Al₃Pt₄Sc (R-3m) by DFT-r2SCAN => cell parameter a 4.279 Å, lattice parameter c 23.70 Å
PdCoLaSb₂ (P4/nmm), (1 1 0) slab, 4.5 Å slab by vdW-DF2 => vacuum work function 3.74 eV
Ni₄Pt (I4/m) by DFT-r2SCAN => mean atomic volume 11.6 Å³/atom
Au₁₅Pt (P-6m2), Pt_{Au}⁰ center (site 5 of 5), in the platinum-rich limit, using a cell of 32 atoms by DFT-HSE06 (remark: doubtful: it includes the strain energy of another functional's geometry) => formation energy E_f 0.08 eV
U₂N₂S (P-3m1), V_{U}⁰ center, simulation box of 30 atoms by DFT-PBEsol => avg. 1NN radial relaxation around the defect (+ outward, − inward) 0.254 Å, largest displacement magnitude among host-lattice atoms 0.265 Å
ZnRu₄Ti₃ (R-3m), (11-20) slab, 10.7 Å slab by N12 (remark: doubtful: it includes the strain energy of another functional's geometry) => γ_surf 2.51 J/m2
ScNiSi3 (Cmmm), neutral Si vacancy (site 3 of 3), 50-atom cell by DFT-HSE06 => electronic density of states near the Fermi level (within about 0.4 eV) 0.232 states/eV per atom
Ga₆Y₂La (P-31m), La_{Y}⁰ center, supercell size: 27 atoms, reference: pure elements by LAK (remark: doubtful: it includes the strain energy of another functional's geometry) => formation energy E_f -0.01 eV
CoRuBaO₅ (C2/c) by DFT-r2SCAN (remark: doubtful) => ΔH_f -1.70 eV per atom
V₂DyGdO₈ (I-4m2) by PBEsol+SOC => largest atomic spin magnetic moment 6.741 Bohr magnetons, maximum on-site orbital magnetic moment (absolute value) 2.544 Bohr magnetons
ScLaP₂, slab model of the (11-20) surface, thickness: approx. 12 Å, indexing: ordered cell by vdW-DF3-opt1 => vacuum work function 3.82 eV
RbCaCl3 (P4/mbm) by TASK => calculated smallest direct gap 7.731 eV
RhCoCa₃O₆ (R-3c) by r2SCAN+rVV10 (remark: doubtful: the run may have ended in a false, metastable or unconverged electronic or spin state) => electronic density of states near the Fermi level (within about 0.4 eV) 0.401 states/eV per atom, spin polarisation in the vicinity of the Fermi level -80.00 %
Pt (I4/mmm), Lu_{Pt} center, 1-in-36 replacement by DFT-r2SCAN => energy of substitution -4.22 eV
InCuAgHf (F-43m) by DFT-HSE06 => electronic density of states near the Fermi level (within about 0.2 eV) 0.280 states/eV per atom, mean Fermi speed 8.686 10⁵ m/s
SnPd₂ (P-62m), (10-10) slab, 19.2 Å slab by DFT-r2SCAN => γ_surf 1.33 J/m2